First-principles data

Within r²SCAN+rVV10, InOBr in Pmmn is found to have an in-plane me* of 0.28 m₀, a conduction-band density-of-states effective mass of 0.28 m₀, an electron effective density of states (Nc) at 300 K of 3.8e+18 cm⁻³, an energy separation between the two lowest conduction bands of 2.47 eV, an effective mass of holes of 1.2 m₀ and an in-plane mh* of 0.86 m₀.
ScAu4Si2 in Cmmm was studied in r²SCAN, where its elastic constant C44 equals 33.2 GPa, its elastic constant C55 equals 9.3 GPa and its elastic constant C66 equals 31.1 GPa.
ZnCo2Y6 in Immm was studied in r²SCAN, where its bulk modulus B0 equals 53 GPa.
VSnBr4 in P2/m was studied in r²SCAN+U+rVV10 shifted to the HSE06 gap, where its calculated absorption onset relative to the band gap equals 0.36 eV, its photon energy at which the direct absorption coefficient reaches 10 μm⁻¹ equals 4.00 eV, its α at 589 nm (direct transitions only) equals 0.00 per μm and its photovoltaic efficiency limit of a 0.5 μm film from direct optical transitions equals 5.0 %.